| crystal | space group | method | remark | excess enthalpy over a mechanical mixture of C2/m Al4GeO8 and C2/m Sc4GeO8 [meV/atom] |
|---|---|---|---|---|
| Sc2Al2GeO8 | C2/m | LDA | doubtful: it includes the strain energy of another functional's geometry | 42.56 |
| ScAl3GeO8 | Cm | PBEsol | doubtful: the cell and its end members may not have kept one structure | 11.60 |